Simulation summary

## HfIn electrode on HfO₂
r2SCAN results
remark: a learned potential made the glass
work function of the separated electrode: 3.84 eV
unrelaxed interfacial separation energy per unit area: 1.65 J/m^2

## Tl₃Hf electrode on ZrO₂
r2SCAN results
remark: a learned potential made the glass
work function of the separated electrode: 3.54 eV
unrelaxed interfacial separation energy per unit area: 1.33 J/m^2